Simulation summary

crystal; case; theory; remark; result
Rh_4 cluster on 1L-WS2; lowest heaped or upright form; r2SCAN+rVV10; -; "shortest Rh-Rh distance within the cluster 2.55 Å; shortest distance to a surface S atom 2.19 Å; net Bader charge on the cluster 0.44 e; net Hirshfeld spin moment on the cluster 3.5 μB; adhesion energy against the free cluster frozen in this shape (positive if bound) 5.30 eV"
a 6-atom Rh cluster on α-cristobalite SiO2(101) with 2.4 OSiMe3 and 2.4 OH per nm²; lowest heaped or upright form; r2SCAN+rVV10; "may include a change of the surface itself; an atom lies within the surface"; "shortest Rh-Rh distance within the cluster 2.47 Å; shortest distance to a surface H atom 2.01 Å; net Bader charge on the cluster 0.17 e; net Hirshfeld spin moment on the cluster 7.7 μB; adhesion energy against the free cluster frozen in this shape (positive if bound) 2.58 eV"
3-atom Rh nucleus on a substrate-free MoS2 monolayer with one S vacancy for every 16 top S sites; lowest heaped or upright form; r2SCAN+rVV10; -; "shortest Rh-Rh distance within the cluster 2.39 Å; shortest distance to a surface S atom 2.28 Å; net Bader charge on the cluster 0.04 e; net Hirshfeld spin moment on the cluster 2.6 μB; adhesion energy against the free cluster frozen in this shape (positive if bound) 5.32 eV"
adsorbed rhodium cluster of 4 atoms on graphene; lowest heaped or upright form; r2SCAN+rVV10; -; "shortest Rh-Rh distance within the cluster 2.43 Å; shortest distance to a surface C atom 2.20 Å; net Bader charge on the cluster 0.47 e; net Hirshfeld spin moment on the cluster 5.7 μB; adhesion energy against the free cluster frozen in this shape (positive if bound) 2.59 eV"